DFT results

Cs1 Cu3 K1 P2 Rb1 (No. 160), superlattice, 1/1 stacking
functional: GGA-PBEsol
volume: 25.1 Å³/atom

Fe1 Nb1 Ni2 (No. 123)
functional: DFT-LDA
volume: 11.4 Å³/atom

Ni1 Pt2 Ta1 (No. 139)
functional: r2SCAN+rVV10
formation energy: -0.69 eV/atom

Hf1 Nb2 Sc1 (No. 35)
functional: HSE
calculated band gap: 0.00 eV

Br2 Cl2 Mn1 Rb2 (No. 139), superlattice, 1/1 stacking
functional: DFT-LDA
remark: not the ground state; doubtful: the gap is so narrow that the bands may be inverted
electron effective mass: 1.10 m_e

ordered Cd0.5Hg0.5Se0.5S0.5 (No. 166), superlattice, 4/4 stacking
functional: GGA-PBEsol
volume: 21.3 Å³/atom

C3 Nb2 Ta2 (No. 160), superlattice, 4/4 stacking
functional: PET-OMat-S (machine-learned potential)
volume: 12.5 Å³/atom

Zr3Sn (P63/mmc)
functional: DFT-LDA
remark: doubtful: it includes the strain energy of another functional's geometry
formation energy: -0.40 eV/atom

Mn1 Pt1 S2 Se2 (No. 8), superlattice, 1/1 stacking
functional: r2SCAN+rVV10
volume: 19.9 Å³/atom

Pb1 Sn1 Te2 (No. 164), superlattice, 3/3 stacking
functional: r²SCAN
density: 7.046 g/cm³
mean distance to the nearest neighbour: 3.242 Å
lattice constant a: 4.474 Å
lattice constant c: 23.70 Å
mean distance from Pb to its 6 nearest neighbours: 3.278 Å
mean distance from Sn to its 6 nearest neighbours: 3.226 Å

H6 Mg1 Sr2 (No. 164)
functional: DFT-LDA
volume: 11.3 Å³/atom

Sc2SeSF2 (P21/m), 4 + 4 superlattice
functional: HSE
remark: doubtful
hole mass (harmonic mean over directions): 0.522 m_e